compound; symmetry; system; functional; remark; result
Ba3ZrTi2O9; Pmm2; +1% uniaxial strain along [001]; MACE-MPA-0 (machine-learned potential); -; "E_strained − E_unstrained 0.488 meV per atom; uniaxial tensile stress (negative in compression) 1.079 GPa"
NiW; P4/mmm; +2.4% shear strain between [100] and [001]; SevenNet-l3i5 (machine-learned potential); -; "E_strained − E_unstrained 3.576 meV per atom; τ 3.603 GPa"
ordered Sn0.2Si0.3Ge0.5; I-4m2, No. 119; ε_[110] = -1.6%, uniaxial; B3LYP; -; calculated smallest direct gap 1.087 eV
wurtzite gallium(III) nitride; -; +1% biaxial strain parallel to (0001); DFT-PBEsol; -; "E_strained − E_unstrained 2.962 meV per atom; mean biaxial stress (tension positive) 4.197 GPa"
La3YO4Cl4; I4mm, No. 107; -; DFT-PBE; -; enthalpy of formation -3.2 eV per atom
ordered GaSe0.5S0.5; -; 2D sheet, in-plane strain: +2%, biaxial; HSE03; -; calculated electronic band gap 2.6 eV
VMoO5; -; sheet, -2% uniaxial strain in its plane, at right angles to a shortest lattice vector; DFT-PBEsol; doubtful; E_strained − E_unstrained 1.073 meV per atom
TiWAl6; C2/m, No. 12; -; EAM (force field); doubtful: it relaxed to a cell whose proportions differ from the given one's by over 8%; wavenumber of the lowest-lying optical phonon at the Brillouin zone centre (negative if imaginary) 76.13 cm^-1